| compound | space group | functional | result |
|---|---|---|---|
| Y3MnInS7 | P63 | r²SCAN | shortest In–S bond length 2.40 Å; shortest Mn–S bond length 2.50 Å; shortest Y–S bond length 2.73 Å |
| MoRhPt4 | C2/m | r²SCAN | minimum Pt–Pt interatomic distance 2.70 Å; shortest Mo–Rh bond length 2.75 Å; shortest Rh–Pt bond length 2.75 Å |
| CuTa | P4/nmm | r²SCAN | minimum Cu–Cu interatomic distance 2.48 Å; shortest Ta–Cu bond length 2.74 Å |
| GaHfRh4Zn2 | P4/mmm | r²SCAN | shortest Rh–Ga bond length 2.60 Å; shortest Rh–Zn bond length 2.60 Å; shortest Hf–Rh bond length 2.69 Å |
| CuInNbRh | F-43m | r²SCAN | shortest Nb–Cu bond length 2.74 Å; shortest Nb–Rh bond length 2.74 Å; shortest Rh–In bond length 2.74 Å |
| Cu8Mg3Sr | R3m | r²SCAN | minimum Cu–Cu interatomic distance 2.47 Å; shortest Mg–Cu bond length 2.80 Å; shortest Sr–Cu bond length 2.96 Å |
| C2PTi3 | P6_3/mmc | r²SCAN | shortest Ti–C bond length 2.13 Å; shortest Ti–P bond length 2.51 Å |
| RuSe2 | Pnnm | r²SCAN | shortest Ru–Se bond length 2.46 Å |
| F6Rb2Re | P-3m1 | r²SCAN | shortest Re–F bond length 1.96 Å; shortest Rb–F bond length 2.92 Å |
| K2Be3Se4 | P2/c | r²SCAN | shortest Be–Se bond length 2.25 Å; shortest K–Se bond length 3.35 Å |
| AlCoY | P-62m | r²SCAN | shortest Co–Al bond length 2.52 Å; shortest Y–Co bond length 2.86 Å |
| Sr3CoTi2O9 | P-3m1 | r2SCAN+U | shortest Co–O bond length 1.88 Å; shortest Ti–O bond length 1.94 Å; shortest Sr–O bond length 2.70 Å |
| HfPd4Pt3 | Immm | r²SCAN | minimum Pt–Pt interatomic distance 2.76 Å; shortest Pd–Pt bond length 2.77 Å; shortest Hf–Pd bond length 2.78 Å; minimum Pd–Pd interatomic distance 2.78 Å |
| FePd3 | R-3m | r²SCAN | shortest Fe–Pd bond length 2.60 Å; minimum Pd–Pd interatomic distance 2.76 Å |
| Co3Ni2Rh2 | C2/m | r²SCAN | shortest Co–Ni bond length 2.44 Å; shortest Co–Rh bond length 2.54 Å |
| CrGe2F6 | C2/c | r2SCAN+U+rVV10 | shortest Ge–F bond length 1.85 Å; shortest Cr–F bond length 1.97 Å |
| Ga2MgPt2Y | P-3m1 | r²SCAN | shortest Pt–Ga bond length 2.52 Å; shortest Mg–Ga bond length 2.86 Å; shortest Y–Pt bond length 3.14 Å |
| La2Cu2AsO2Te | P4mm | r²SCAN | shortest La–O bond length 2.35 Å; shortest Cu–As bond length 2.43 Å; shortest Cu–Te bond length 2.69 Å |
| N4Sc2TaTi | P2/m | r²SCAN | shortest Ta–N bond length 2.16 Å; shortest Ti–N bond length 2.16 Å; shortest Sc–N bond length 2.22 Å |
| MgNi2O4 | Cm | r2SCAN+U | shortest Ni–O bond length 1.87 Å; shortest Mg–O bond length 1.93 Å |
| K3Mg2US6 | C2/m | r²SCAN | shortest U–S bond length 2.64 Å; shortest Mg–S bond length 2.66 Å; shortest K–S bond length 3.15 Å |
| AlGe3Pt4Sr2 | P-4m2 | r²SCAN | shortest Pt–Ge bond length 2.53 Å; shortest Pt–Al bond length 2.54 Å; shortest Sr–Ge bond length 3.32 Å |
| AuCa2P | P2_1/m | r²SCAN | shortest Au–P bond length 2.94 Å; shortest Ca–P bond length 2.98 Å |
| Ca5In6La | Cmmm | r²SCAN | shortest Ca–In bond length 3.29 Å; shortest La–In bond length 3.38 Å |
| K2CO3 | P21/c | r²SCAN | shortest C–O bond length 1.29 Å; shortest K–O bond length 2.62 Å |
| Cs2O12OsPa3 | R-3m | r²SCAN | shortest Os–O bond length 1.87 Å; shortest Pa–O bond length 2.14 Å; shortest Cs–O bond length 3.37 Å |
| BaS2Sn | Pnma | r2SCAN+rVV10 | shortest Sn–S bond length 2.54 Å; shortest Ba–S bond length 3.16 Å |
| AlGaGeMg | Pm | r²SCAN | shortest Mg–Ge bond length 2.75 Å; shortest Ga–Al bond length 2.76 Å |
| Fr2NaMo3F12 | R-3m | r2SCAN+U | shortest Mo–F bond length 2.02 Å; shortest Na–F bond length 2.28 Å; shortest Fr–F bond length 3.16 Å |
| Al3La2Pt4Zn | P-4m2 | r²SCAN | shortest Pt–Al bond length 2.50 Å; shortest Pt–Zn bond length 2.57 Å; shortest La–Pt bond length 3.31 Å |
| Cl6CsHgMo | P312 | r2SCAN+U+rVV10 | shortest Mo–Cl bond length 2.47 Å; shortest Hg–Cl bond length 2.68 Å; shortest Cs–Cl bond length 3.42 Å |
| Mg2TiPd9 | P4/mmm | r²SCAN | minimum Pd–Pd interatomic distance 2.73 Å; shortest Ti–Pd bond length 2.73 Å; shortest Mg–Pd bond length 2.77 Å |